When AgPd4Sr2Ge3 [P-4m2, #115] is calculated with r2SCAN meta-GGA, the mean Bader charge (Sr) is 1.43 e, the mean Bader charge (Pd) is -0.65 e, the mean Bader charge (Ag) is -0.16 e and the mean Bader charge (Ge) is -0.04 e.